Simulation summary

[PET-MAD-S 1.6+D3(BJ) (machine-learned potential)] In3PAsSb (space group Imm2): Debye temperature from elastic constants = 232.0 K
[PBE+D3(BJ)] Al2PBr (space group R3m, #160), fixed Ga2PBr cell: GH = 11.13 GPa, aggregate Young's modulus Y (VRH) = 28.71 GPa, elastic tensor component C11 = 62.65 GPa, elastic tensor component C12 = 22.48 GPa, elastic tensor component C13 = 7.79 GPa